Calculations on thermal ALD of Ir on Ir(111) from Ir(EtCp)(chd), then (CH3)2NNH2 (doses: 10 Pa for 2 s then 100 Pa for 10 s, with 5 s purges, chd: 1,3-cyclohexadiene) with a mean-field microkinetic model on optB88-vdW//rev-vdW-DF2 (worse than guessing on published processes) (remark: this model missed its lab check; the model has no sink for the precursor's carbon, so any that stays limits growth; no growth of Ir, with solid C favoured; that may be false, as this functional puts deposition too far uphill; the cycles swing, perhaps falsely, and their mean is taken) yield a net Ir gain per ALD cycle at a substrate temperature of 400 °C of 0.031 atoms/nm².